Calculated properties

r²SCAN+rVV10 predicts that BaAg2ThI8 (space group P-1, No. 2) has a mean Bader charge on silver atoms of 0.35 e, a mean Bader charge on barium atoms of 1.52 e, a mean Bader charge on thorium atoms of 2.24 e and a mean Bader charge on iodine atoms of -0.56 e. DFT-r2SCAN predicts that Y$_2$NiRu (space group Amm2, No. 38) has a mean Bader charge on yttrium atoms of 1.53 e, a mean Bader charge on nickel atoms of -1.27 e and a mean Bader charge on ruthenium atoms of -1.79 e.